rev-vdW-DF2 predicts that In_Al in Al₃Ta(110) (Al termination, depth 5.3 Å) (remark: this method missed its lab check on pure metals) has an E_form(In_Al) with respect to InH₃(g) − 3/2 H₂(g) and solid Al of -1.03 eV.
r2SCAN+rVV10 predicts that H2 adsorbed on amorphous Si3N4 with 4.3 NH2 and 4.3 NH per nm² (coverage 0.86 per nm², intact) (remark: not checked against measurements; one small patch, and a learned potential made the glass; the surface is metastable, as it has a lower form) has an adsorption energy, defined as E(adsorbate/surface) − E(surface) − E(free adsorbate) of -0.10 eV.
HSE06-D3//r2SCAN+rVV10 gives hexafluorobutadiene adsorbed on bare amorphous InGaZnO4 (molecular adsorption, coverage 0.86 nm⁻²) (remark: not checked against measurements; one small patch, and a learned potential made the glass; a bond of the surface opens) an adsorption energy, defined as E(adsorbate/surface) − E(surface) − E(free adsorbate) of -3.04 eV.
HSE06 ΔSCF on r2SCAN geometries gives Ga replacing Si adjacent to As replacing Si (GaSi–AsSi) in alpha-quartz silicon(IV) oxide (charge 0, atom: O with 1 As at 1.65 Å and 1 Ga at 1.89 Å, 1.6 Å from the defect) (remark: such values missed their lab check) an O 1s core-electron binding energy shift (ΔCEBE) relative to the pristine lattice of 0.14 eV.